First-principles data

- hexagonal LaIrSb(101̄0) [P6̄2m], 12.9 Å thick: hybrid DFT (HSE06) average DOS within approximately ±0.2 eV of the Fermi level 0.393 states/eV per atom
- NiB [I41/amd], (110) surface, 5.2 Å film: hybrid DFT (HSE06) average DOS within approximately ±0.2 eV of the Fermi level 0.218 states/eV per atom
- Au4CuGa [Cmmm]: r2SCAN+D3(BJ)-ATM average DOS within approximately ±0.2 eV of the Fermi level 0.281 states/eV per atom
- monoclinic MgPd₃P(010) [P2₁/m], 7.8 Å thick: hybrid DFT (HSE06) average DOS within approximately ±0.2 eV of the Fermi level 0.356 states/eV per atom
- hexagonal TaMo₃C₂N₂(112̄0) [P6̄m2], 4.3 Å thick: hybrid DFT (HSE06) average DOS within approximately ±0.2 eV of the Fermi level 0.379 states/eV per atom
- tetragonal MgZr(100) [P4/nmm], 9.2 Å thick: vdW-DF3-opt1 average DOS within approximately ±0.2 eV of the Fermi level 1.127 states/eV per atom
- tetragonal Pd₄Ni(001) [I4/mmm], 9.3 Å thick: DFT (r2SCAN) (remark: doubtful: two programs disagree under PBEsol) average DOS within approximately ±0.2 eV of the Fermi level 1.032 states/eV per atom, max. atomic spin moment m_s 1.058 μ_B
- Hf2ZrTaSi2 [Fmm2]: r2SCAN+SOC average DOS within approximately ±0.2 eV of the Fermi level 0.400 states/eV per atom
- SrAgIn [P-62m], (10-10) surface, 13.5 Å film: r2SCAN+SOC average DOS within approximately ±0.2 eV of the Fermi level 0.568 states/eV per atom
- MnCo [P-3m1]: DFT (r2SCAN) average DOS within approximately ±0.2 eV of the Fermi level 1.455 states/eV per atom, Fermi-surface average of v_F 2.459 10⁵ m/s
- hexagonal HfAuZn₄(112̄0) [P6/mmm], 6.4 Å thick: hybrid DFT (HSE06) average DOS within approximately ±0.2 eV of the Fermi level 0.343 states/eV per atom
- tetragonal AgAl(100) [P4/mmm], 7.1 Å thick: DFT-PBEsol (remark: doubtful) average DOS within approximately ±0.2 eV of the Fermi level 0.399 states/eV per atom
- LaNb2Al4 [I4/mmm], (100) surface, 7.0 Å film: DFT-PBEsol average DOS within approximately ±0.2 eV of the Fermi level 0.801 states/eV per atom
- tetragonal ScZr₄In₅ [P4/mmm]: DFT (r2SCAN) average DOS within approximately ±0.2 eV of the Fermi level 0.690 states/eV per atom
- tetragonal Sn₂HgS₃(001) [I4/mmm], 17.7 Å thick: DFT (r2SCAN) average DOS within approximately ±0.2 eV of the Fermi level 0.110 states/eV per atom
- La3Pt2NiSn3 [P-62m], (10-10) surface, 19.7 Å film: hybrid DFT (HSE06) average DOS within approximately ±0.2 eV of the Fermi level 0.331 states/eV per atom
- orthorhombic LaCo₂Zn₅(010) [Immm], 10.8 Å thick: BEEF-vdW average DOS within approximately ±0.2 eV of the Fermi level 0.567 states/eV per atom
- Ti3Ru2Pt [P4/mmm], (110) surface, 6.6 Å film: hybrid DFT (HSE06) average DOS within approximately ±0.2 eV of the Fermi level 0.426 states/eV per atom
- monoclinic FePtNi [C2]: DFT (r2SCAN) average DOS within approximately ±0.2 eV of the Fermi level 0.619 states/eV per atom, spin polarisation in the vicinity of the Fermi level -54.79 %, max. atomic spin moment m_s 3.253 μ_B
- tetragonal Ti₂NbCN₂(110) [I4mm], 6.4 Å thick: hybrid DFT (HSE06) (remark: doubtful) average DOS within approximately ±0.2 eV of the Fermi level 0.286 states/eV per atom
- LaRuIn₄, (001) film, thickness ≈ 15 Å, indices referred to the ordered cell, Al substituted for the outermost In: DFT-PBEsol (remark: doubtful: the average over energy may be far from the value at the Fermi level itself, and can even change the other way) average DOS within approximately ±0.2 eV of the Fermi level 0.532 states/eV per atom
- tetragonal Mn₄FeNi₅ [P4/mmm]: DFT (r2SCAN) average DOS within approximately ±0.2 eV of the Fermi level 0.587 states/eV per atom, spin polarisation in the vicinity of the Fermi level -50.17 %, max. atomic spin moment m_s 3.826 μ_B
- hexagonal trinickel nitride(112̄0), 11.4 Å thick: DFT-PBEsol average DOS within approximately ±0.2 eV of the Fermi level 0.713 states/eV per atom
- tetragonal Nb₂MoCo(110) [P4/mmm], 4.5 Å thick: DFT (r2SCAN) average DOS within approximately ±0.2 eV of the Fermi level 0.841 states/eV per atom, spin polarisation in the vicinity of the Fermi level -15.95 %, max. atomic spin moment m_s 1.106 μ_B
- tetragonal V₄WIr₅(110) [P4/mmm], 7.7 Å thick: HISS average DOS within approximately ±0.2 eV of the Fermi level 0.710 states/eV per atom
- hexagonal CaPt₂(101̄0) [P6₃/mmc], 13.9 Å thick: r2SCAN+SOC average DOS within approximately ±0.2 eV of the Fermi level 0.608 states/eV per atom
- rhombohedral IrPtTe₆(101̄0) [R3̄], 9.4 Å thick: DFT-PBEsol average DOS within approximately ±0.2 eV of the Fermi level 0.516 states/eV per atom
- Ta3Mo [I4/mmm]: DFT-PBEsol average DOS within approximately ±0.2 eV of the Fermi level 1.025 states/eV per atom
- orthorhombic Ti₅NbZn₆(001) [Immm], 17.8 Å thick: DFT-PBEsol average DOS within approximately ±0.2 eV of the Fermi level 0.907 states/eV per atom, spin polarisation in the vicinity of the Fermi level -4.03 %, max. atomic spin moment m_s 0.767 μ_B
- tetragonal HfCu₂(110) [I4/mmm], 11.5 Å thick: DFT (LDA) average DOS within approximately ±0.2 eV of the Fermi level 0.477 states/eV per atom
- VCo3Ga2 [P4/mmm], (110) surface, 3.8 Å film: AM05 average DOS within approximately ±0.2 eV of the Fermi level 1.275 states/eV per atom, spin polarisation in the vicinity of the Fermi level -31.78 %, max. atomic spin moment m_s 1.321 μ_B
- tetragonal FePtNi₂(100) [I4̄m2], 7.3 Å thick: mTASK average DOS within approximately ±0.2 eV of the Fermi level 0.714 states/eV per atom, spin polarisation in the vicinity of the Fermi level -71.48 %, max. atomic spin moment m_s 3.574 μ_B